rubidium barium plutonium oxide (RbBaPuO₄) in I4mm; r²SCAN; hull distance 0.0 meV per atom; cohesive energy Ec 5.34 eV per atom; ρ 6.79 g/cc; energy of formation including the spin-orbit interaction -2.896 eV per atom